Crystal, Space group, Method, Remark, Energy relative to the composition-weighted average of GeGaBiSe and GeGaBiS in their P3m1 forms [meV per atom]
ordered GeGaBiSe0.5S0.5, "Pm, No. 6", r²SCAN+D3(BJ), -, -0.942
ordered GeGaBiSe0.75S0.25, "P3m1, No. 156", vdW-DF-cx, doubtful: it includes the strain energy of another functional's geometry, -0.738